Simulation summary

HISS+SOC gives the (010) surface of TaNiP in Pnma (7.1 Å film) a work function Φ of 4.54 eV.
PBEsol+D3(BJ) gives a (100) slab of O2Rb (thickness ≈ 10 Å) a work function Φ of 3.77 eV.
r2SCAN gives the (110) face of C4NbTa2W in P4mm (film 4.4 angstroms in thickness) a work function Φ of 3.46 eV.
HSE03 gives the (110) face of Co2Ni2Pt in I4/mmm (film 7.3 angstroms in thickness) (remark: doubtful: the run may have ended in a false, metastable or unconverged electronic or spin state) a work function Φ of 4.53 eV.
HSE06 predicts that the (100) face of AuLa2Pt2 in P4/mbm (film 11.5 angstroms in thickness) has a work function Φ of 3.01 eV.
HSE06 gives the (010) face of Nb5Ru6Ta in Immm (film 10.3 angstroms in thickness) a work function Φ of 3.91 eV.
r2SCAN predicts that the (100) face of AgCa5 in C2/m (film 12.1 angstroms in thickness) has a work function Φ of 2.91 eV.
HSE06 predicts that the (10-10) surface of Mo2Zn in P-3m1 (7.7 Å film) has a work function Φ of 3.68 eV.